DFT results

SiHCl3 adsorbed on bare rutile-phase TiO2(110), coverage 0.87 per nm², reacted: split into SiHCl2 (on O and Ti) and Cl (on Ti), 1 Si-Cl bond opened; rev-vdW-DF2//r²SCAN+rVV10 (remark: not checked against measurements; depends on the slab's thickness; other products may be lower); E_ads for reactive adsorption from the gas phase (negative if exothermic) -1.81 eV
SiH2(NEt2)2 adsorbed on bare bixbyite In2O3(111), coverage 0.56 per nm², reacted: split into SiC8H21N2 (on O) and H (on O), 1 Si-H bond opened; r²SCAN+rVV10 (remark: not checked against measurements; electrons probably enter the slab's conduction band, so it's sensitive to the cell and method; other products may be lower); E_ads for reactive adsorption from the gas phase (negative if exothermic) -2.67 eV
Ti(OiPr)4 adsorbed on bare TiN(111), ending in Ti, coverage 0.68 per nm², reacted: split into TiC12H27O4 (on Ti) and H (on Ti), 2 C-H bonds opened and 1 Ti-H bond formed; r²SCAN+rVV10 (remark: this method missed its lab check; the slab's magnetism is unchecked; the slab's magnetism is probably much exaggerated; other products may be lower); E_ads for reactive adsorption from the gas phase (negative if exothermic) -6.54 eV
XeF2 adsorbed on GaN(0001), with NH2 on three in four of the top Ga atoms and NH3 on the rest, coverage 0.95 per nm², reacted: split into Xe (unbound) and 2 × F (unbound), 2 Xe-F bonds opened; rev-vdW-DF2//r²SCAN+rVV10 (remark: not checked against measurements; the slab has an unscreened polarization field; other products may be lower); E_ads for reactive adsorption from the gas phase (negative if exothermic) -3.11 eV
trifluoroacetylacetone (enol) adsorbed on bare monoclinic HfO2(-111), coverage 0.76 per nm², reacted: split into C5H4O2F3 (on Hf) and H (on O), 1 O-H bond opened; RPBE-D3//r²SCAN+rVV10 (remark: not checked against measurements; other products may be lower); E_ads for reactive adsorption from the gas phase (negative if exothermic) -2.21 eV
SiH2(NHtBu)2 adsorbed on bare wurtzite ZnO(10-10), coverage 0.54 per nm², reacted: split into SiC8H21N2 (on O and Zn) and H (on Zn), 1 Si-H bond opened; r²SCAN+rVV10 (remark: not checked against measurements; other products may be lower); E_ads for reactive adsorption from the gas phase (negative if exothermic) -3.17 eV
SiH2I2 adsorbed on germanium (100)-(2×1) with one OH and one H on every dimer, the OH groups lined up on the same side of the row, coverage 0.78 per nm², reacted: split into SiO2H3I (with H2O2 from the surface, unbound), H (on Ge) and I (on Ge), 1 Si-H and 1 I-Si bonds opened; rev-vdW-DF2//r²SCAN+rVV10 (remark: not checked against measurements; other products may be lower); E_ads for reactive adsorption from the gas phase (negative if exothermic) -2.58 eV
Si2H6 adsorbed on silicon (100)-(2×1) with one NH2 and one H on every dimer, the NH2 groups lined up on the same side of the row, coverage 0.85 per nm², reacted: split into SiNH5 (with NH2 from the surface, unbound) and SiH3 (on Si), 1 Si-Si bond opened; HSE06-D3//r²SCAN+rVV10 (remark: not checked against measurements; other products may be lower); E_ads for reactive adsorption from the gas phase (negative if exothermic) -0.76 eV
adsorbed Si2Cl6 on clean GaAs(110), coverage 0.74 per nm², reacted: split into Si2Cl5 (on As) and Cl (on Ga), 1 Si-Cl bond opened; ωB97M-V//r²SCAN+rVV10 (remark: the same calculation in r2SCAN+rVV10 missed its lab check; other products may be lower); E_ads for reactive adsorption from the gas phase (negative if exothermic) -1.61 eV
Zr(NMe2)4 adsorbed on Si0.5Ge0.5(100)-(2×1), with one Cl on each dimer atom, coverage 0.82 per nm², reacted: split into ZrC6H18N3Cl (with Cl from the surface, unbound) and C2H6N (on Si), 1 Zr-N bond opened; rev-vdW-DF2//r²SCAN+rVV10 (remark: not checked against measurements; one random arrangement of the alloy; other products may be lower); E_ads for reactive adsorption from the gas phase (negative if exothermic) -1.57 eV
adsorbed HBr on a bare β-Si3N4 (10-10) surface, coverage 0.76 per nm², reacted: split into Br (on Si) and H (on N), 1 Br-H bond opened; r²SCAN+rVV10 (remark: not checked against measurements; other products may be lower); E_ads for reactive adsorption from the gas phase (negative if exothermic) -4.21 eV